[r²SCAN+rVV10] Si dangling bond back-bonded to three O atoms near the interface of SiO2 on Si0.5Ge0.5(001) strained to Si, 3.6 Å into the amorphous SiO2 from interface 2, total charge 0, reaction: Si-H + NH3 → Si-NH2 + H2 (remark: one path at one site in one model; not checked against measurements): TS energy vs. isolated neutral passivated site + NH3(g) = 1.15 eV
[DFT (r2SCAN)] N3≡Ga• dangling bond near the SiO2/GaN polar-face interfaces, 0.7 Å into the GaN from interface 1, the Ga face, (0001), of GaN against SiO2, total charge 0, reaction: among the atoms of Ga-H + NH3, a step that breaks Ga-H and N-H and forms Ga-N and H-H (remark: one path at one site in one model; a more direct path may be much lower; not checked against measurements): TS energy vs. isolated neutral passivated site + NH3(g) = 0.00 eV